DFT results

Task: estimate the HSE06 hybrid DFT result for Hg4CdS5 [No. 156].
Answer: theoretical band gap 0.66 eV

Task: estimate the HSE06 hybrid DFT result for MgZnBeTe3 [No. 169].
Answer: theoretical band gap 2.97 eV